First-principles data

Crystal; Symmetry; System; Method; Hole eff. mass (directional harmonic avg.) [mₑ]
Zn2SeS; P-4m2; 3 + 3 superlattice; HSE; 0.407